Simulation summary

Within r2SCAN+D3(BJ), monoclinic Au3InGaSb [P2_1/m] (remark: doubtful: it includes the strain energy of another functional's geometry) is found to have an energy of formation of -0.1 eV per atom.
Within PBEsol, monoclinic Rb4Hg2O [C2/m] is found to have an energy of formation of -0.5 eV per atom.
Within vdW-DF2, monoclinic Mg4NiO5 [C2/m] (remark: doubtful: it includes the strain energy of another functional's geometry) is found to have an energy of formation of -2.7 eV per atom.
Within r2SCAN, Ge2Sn4S4TeSe [Cm] is found to have an energy of formation of -0.3 eV per atom.
orthorhombic Ta3Cr2Mn [Cmmm] was studied in LDA (remark: doubtful: it includes the strain energy of another functional's geometry), where its energy of formation equals -0.1 eV per atom.
Within r2SCAN, Au2Cu3InSn6 [P-3m1] is found to have an energy of formation of 0.0 eV per atom.
Within r2SCAN, Mg3Y2Co2 [Cmmm] (remark: doubtful: it includes the strain energy of another functional's geometry) is found to have an energy of formation of -0.1 eV per atom.
Within HSE06, monoclinic Ba2SiTeS3 [Cc] (remark: doubtful: it includes the strain energy of another functional's geometry) is found to have an energy of formation of -1.6 eV per atom.
hexagonal Sc2RuAl3 [P6_3/mmc] was studied in r2SCAN, where its energy of formation equals -0.7 eV per atom.
Within MS2, tetragonal K2NaNbSe4 [I-42m] (remark: doubtful: it includes the strain energy of another functional's geometry) is found to have an energy of formation of -1.1 eV per atom.
orthorhombic Cu3Ge was studied in r2SCAN+D3(BJ) (remark: doubtful: it includes the strain energy of another functional's geometry), where its energy of formation equals 0.0 eV per atom.
Within r2SCAN, monoclinic Ba2Ca2MnCoN4 [Cm] is found to have an energy of formation of -0.8 eV per atom.
SrAu2SnSe2S2 [C2] was studied in BLYP (remark: doubtful: it includes the strain energy of another functional's geometry), where its energy of formation equals -0.7 eV per atom.
Ni2Cu3AlIn4 [Cm] was studied in r2SCAN, where its energy of formation equals -0.2 eV per atom.
Within SOGGA11, orthorhombic Co4NiAl3 [Cmmm] (remark: doubtful: it includes the strain energy of another functional's geometry) is found to have an energy of formation of -0.4 eV per atom.
NbFeNi2 [I4/mmm] was studied in r2SCAN (remark: doubtful: it includes the strain energy of another functional's geometry), where its energy of formation equals -0.1 eV per atom.